- YNbO4 [#14]: PBEsol minimum first-shell coordination distance d_min of Nb 1.935 angstrom, d_max from Nb to its first coordination shell 2.042 angstrom
- NbAsI [#8]: PBE minimum first-shell coordination distance d_min of Nb 2.464 angstrom, d_max from Nb to its first coordination shell 3.160 angstrom
- ordered Ta0.5Nb0.5P [#7]: PBEsol minimum first-shell coordination distance d_min of Nb 2.513 angstrom, d_max from Nb to its first coordination shell 2.525 angstrom
- Ta5NbN6 [Cm]: PBEsol minimum first-shell coordination distance d_min of Nb 2.164 angstrom, d_max from Nb to its first coordination shell 2.166 angstrom
- NbOI2 [#5]: PBE+D3(BJ) minimum first-shell coordination distance d_min of Nb 1.855 angstrom, d_max from Nb to its first coordination shell 2.038 angstrom
- Ti2NbCo4Al5 [#6]: PBEsol minimum first-shell coordination distance d_min of Nb 2.615 angstrom, d_max from Nb to its first coordination shell 2.758 angstrom
- YNbPtZn [Pm]: PBE minimum first-shell coordination distance d_min of Nb 2.635 angstrom, d_max from Nb to its first coordination shell 3.413 angstrom
- Nb2TiVO8 [#12]: PBE minimum first-shell coordination distance d_min of Nb 2.006 angstrom, d_max from Nb to its first coordination shell 2.027 angstrom
- TaNb3V2C6 [#12]: PBEsol minimum first-shell coordination distance d_min of Nb 2.174 angstrom, d_max from Nb to its first coordination shell 2.262 angstrom
- ordered Ta0.5Nb0.5O2 [#14]: r2SCAN minimum first-shell coordination distance d_min of Nb 2.009 angstrom, d_max from Nb to its first coordination shell 2.099 angstrom
- HfZrTa3NbC6 [#8]: r2SCAN minimum first-shell coordination distance d_min of Nb 2.227 angstrom, d_max from Nb to its first coordination shell 2.290 angstrom
- ordered NbAs0.5P0.5 [#8]: PBE minimum first-shell coordination distance d_min of Nb 2.532 angstrom, d_max from Nb to its first coordination shell 2.646 angstrom